1. the aqueous cleavage of the Si-F bond of Si(OH)3-F by water (helped by NH3), 3 further explicit waters, etchant at 1 mol/L, associative path: ωB97M-V/C-PCM//B3LYP-D4 (remark: this method missed its lab check) Gibbs energy ΔG of the post-reactive complex relative to the reactants at infinite separation (25 °C) 1.6 kJ/mol